First-principles data

Crystal, Theory, Remark, log10(kf/s⁻¹) at 200 °C, log10(kf/s⁻¹) at 300 °C, log10(kf/s⁻¹) at 400 °C, "log10 of the reverse rate constant in s⁻¹ at 300 °C, per site at unit coverages"
dissociation of adsorbed NH2 into NH* and H* on Si-terminated t-WSi2(112) (tetragonal), harmonic transition-state theory on RPBE//rev-vdW-DF2, the surface itself rearranges, -6.9, -3.6, -1.3, -1.8
HCOO(a) → HCO(a) + O(a) on the Ru(0001) facet, harmonic transition-state theory on optB88-vdW//rev-vdW-DF2, the same calculation in rev-vdW-DF2 missed its lab check on barriers, 2.8, 4.5, 5.7, 3.4